Computed values

reaction Ru(cymene)(chd)* → Ru(cyclo[CH2CHCHCHCHCH])(cymene)* + H* on Ru(0001) precovered with 5.7 CO per nm², 1.59 nm² cell, chd: 1,3-cyclohexadiene, cymene: p-cymene | harmonic transition-state theory on r2SCAN+rVV10//rev-vdW-DF2 (remark: the same calculation in rev-vdW-DF2 missed its lab check on clean surfaces' barriers; may be too fast, as any rise to the separated fragments isn't counted) | log10 of the forward rate constant in s⁻¹ (200 °C) 5.9 | log10 of the forward rate constant in s⁻¹ (300 °C) 7.2 | log10 of the forward rate constant in s⁻¹ (400 °C) 8.2
product complex of the gas-phase oxygen transfer Ru(cymene) + N2O → RuO(cymene) + N2, triplet; cymene: p-cymene | ωB97X-D3(BJ) (ωB97X-V for some structures) | entropy at 298 K and 1 bar relative to the separated reactants -138.0 J/(mol K)
bare CoSi2(111), ending in a Si-Co-Si trilayer, ordered monolayer of the phosphonic acid C6H7O3P (R-PO(OH)2 → RPO3H* + ½ H2, R = phenyl), 4.1 molecules per nm², 2 per cell | BEEF-vdW on rev-vdW-DF2 geometries (remark: not checked against measurements; a proton has passed between the heads, so the equation gives their average form; includes a rearrangement of the surface) | reaction energy per molecule (from the uncoated surface and the gas, negative if favourable) -1.92 eV
the reaction 7 AlH3(N(CH3)3)(g) + ZrCl4(g) → ZrAl3(s) + 4 AlH2Cl(g) + 7 N(CH3)3(g) + 13/2 H2(g) | optB88-vdW//rev-vdW-DF2 (remark: this method missed its lab check, putting depositions too far uphill) | electronic reaction energy 3.82 eV | reaction free energy with each gas at 1 bar (200 °C) -2.66 eV | reaction free energy with each gas at 1 bar (300 °C) -3.88 eV | reaction free energy with each gas at 1 bar (400 °C) -5.11 eV
CuAu-I ordered InGaAs₂ (space group P-4m2, tetragonal), defect pair of a missing As atom and Be at the Ga position, In and Ga in alternate (001) planes (the real alloy is mostly random), charge +2, atom: Be with 3 As at 2.21 to 2.23 Å, part of the defect | r2SCAN meta-GGA | Bader charge of Be (ground state) 1.54 e
gallium nitride, defect pair of Fe at the Ga position and As at the N position, charge +2, spin 5/2, about Cs symmetry, nucleus: N with 1 Fe at 1.91 Å and 3 Ga at 1.95 to 1.99 Å, 1.91 Å from the atom with the most spin, mean of 2 alike | r2SCAN on HSE06 geometries (remark: a state with opposed spins is lower; not HSE06's ground state; not a gapped ground state in this method; in a test radical the isotropic part was over 25% off the all-electron value) | isotropic ¹⁴N hyperfine coupling a 4.71 MHz | axial ¹⁴N hyperfine coupling b (A∥ = a + 2b) 0.61 MHz
ruthenium monosilicide (space group Pm-3m, cubic), migration of the Ga interstitial | optB86b-vdW on r2SCAN geometries (remark: not checked against measurements; sensitive to the numerical settings) | migration barrier (in all three dimensions) 1.18 eV | solution energy at the highest saddle (against bulk Ga) 7.40 eV | migration barrier as a true interstitial, never resting on a host atom's site 1.26 eV
the gas-phase dissociative ionization e⁻ + Ir(NMe2)3 → Ir(NMe2)2 + NMe2⁺ (rearranged) + 2 e⁻ | ωB97M-V//ωB97X-D3(BJ) (remark: not checked against measurements) | thermochemical threshold energy at 0 K 8.65 eV
4-atom In cluster on the Ag(111) surface, unreacted with the surface | DFT (PBEsol) (remark: the same calculation in r2SCAN+rVV10 missed its lab check; a larger cell may hold a lower, longer shape) | energy of the heaped or upright form less the flat-lying form 0.68 eV
monoclinic HfO2 (space group P21/c), vacancy of Hf next to interstitial H, net spin 0 μB at charge +1 and 1 μB at charge 0, in a metastable form at charge 0 | HISS (remark: a lower electronic state was found; such values missed their lab check) | relaxation energy (charge +1, from the geometry of charge 0) 2.79 eV | relaxation energy (charge 0, from the geometry of charge +1) 4.46 eV
H_i near the interfaces of HfO₂ with a SiO₂ interlayer on Si(001), 4.8 Å into the amorphous HfO2 from interface 2, the first interface of SiO2 with HfO2, bonded to 1 O at charge +1, bonded to 3 Hf at charge -1 | r2SCAN meta-GGA (remark: one site in one model; the H stays a proton, with its electrons on the stack's own atoms; the same calculation in HSE06 missed its lab check) | effective correlation energy U (charge 0) -2.61 eV
vacancy-compensated Ge-doped zinc-blende ZnO (Ge on 2.08% and vacancies on 2.08% of cation sites), stress-free, one quasi-random Zn46GeO48 cell | DFT (PBEsol) (remark: not checked against measurements) | lattice constant a 4.549 Å
gaseous IrCl(NH2), name: amidochloroiridium | G0W0@ωB97X-D3(BJ)//ωB97X-D3(BJ) (remark: not checked against measurements; a ground state's spin is unsure) | binding energy of occupied level 7 (counted from the highest, with levels of like energy grouped) 10.5 eV | binding energy of occupied level 8 (counted from the highest, with levels of like energy grouped) 11.4 eV | binding energy of occupied level 9 (counted from the highest, with levels of like energy grouped) 11.4 eV | binding energy of occupied level 10 (counted from the highest, with levels of like energy grouped) 12.0 eV | binding energy of occupied level 11 (counted from the highest, with levels of like energy grouped) 12.3 eV | binding energy of occupied level 12 (counted from the highest, with levels of like energy grouped) 13.0 eV
tantalum hemicarbide (space group P-3m1, trigonal), Be at the C position | optB86b-vdW on r2SCAN geometries (remark: not checked against measurements) | solution energy (against bulk Be and diamond) 3.43 eV
reaction of HF with GeF₂(OH)(GeH₃) in water to give GeH₄ and GeF₃(OH), undissociated molecules at 1 mol/L in pure water, no explicit solvent | ωB97M-V/SMD//B3LYP-D4 (remark: checked against only a few measurements; the continuum hydrates HF too weakly) | Gibbs energy of reaction at 25 °C 10.1 kJ/mol | electronic energy of reaction 17.6 kJ/mol
gaseous Zr(OH)3F | ωB97X-D3(BJ) | dipole moment 3.00 D